Simulation summary

product complex of the gas-phase protolysis Cu(dmap)2 + HCOOH → Cu(HCOO)(dmap) + Hdmap, doublet; Hdmap: 1-dimethylamino-2-propanol, dmap: 1-dimethylamino-2-propoxide by PW6B95-D3(BJ)//ωB97X-D3(BJ) (remark: not checked against measurements) => enthalpy change from the free reactants at 298 K -105.8 kJ mol⁻¹
CF₃C(O)₂CC(CF₃)O* → CF₃C(O)CC(CF₃)O* + O* on Rh(100) by harmonic transition-state theory on rev-vdW-DF2 (remark: this method missed its lab check on barriers) => log10(k_f/s⁻¹) at 200 °C 11.4, log10(k_f/s⁻¹) at 300 °C 11.7, log10(k_f/s⁻¹) at 400 °C 12.0, log10 k_b (s⁻¹ per site, unit coverages) at 300 °C 2.4